We ran hybrid DFT (HSE06) on PbMg7S8 (space group F-43m, no. 216) and found that its net magnetic moment μ is 0.0 μ_B/atom. When the (101) surface of Pd6AsS (space group C2, no. 5) is calculated with DFT (r2SCAN) (remark: on (101), next to Pd), the energy barrier for H2 dissociation from the molecularly adsorbed state (r²SCAN) is 0.27 eV, the r2SCAN E_act for surface dissociation of H2 (gas-phase initial state) is 0.08 eV, the final-state energy for H2 dissociation onto adjacent sites (r2SCAN) is -0.32 eV and the energy of the H2 dissociation transition state with the r2SCAN functional is 0.08 eV. We ran DFT (r2SCAN) on ThPdAuSi2 (space group I-4m2, no. 119) and found that its net magnetic moment μ is 0.0 μ_B/atom. When the (10-10) surface of Ir3PtSb4 (space group P6_3/mmc, no. 194) (slab: large) is calculated with learned potential, on a structure that it relaxed and DFT didn't, the hydrogen adsorption energy predicted by a machine-learning interatomic potential on a structure optimised by the potential rather than by DFT is -0.44 eV, the sulfur adsorption energy predicted by a machine-learning interatomic potential on a structure optimised by the potential rather than by DFT is -0.52 eV and the MLIP-predicted adsorption energy difference (H minus S) at the MLIP-optimized geometry without DFT reoptimization is 0.08 eV. When KBe4P3 (space group Cmcm, no. 63) is calculated with DFT (r2SCAN), the formation energy is -0.4 eV/atom. When Lu2(CN2)3 (space group C2/m, no. 12) is calculated with DFT (r2SCAN), the formation energy is -0.9 eV/atom. When Sc2Fe3Ir (space group R-3m, no. 166) is calculated with DFT (r2SCAN), the formation energy is -0.5 eV/atom. When PbGe24Si11O72 (space group P1, no. 1) is calculated with hybrid DFT (HSE06), the calculated band gap is 4.5 eV.